Calculated properties

formula & space group & theory & net spin moment [μ_B/atom] \\
\hline
cubic Ag3PO4 & - & HSE06 & 0.00 \\
Ba24Sr7SnO32 & R3m, No. 160 & r2SCAN0 & 0.00 \\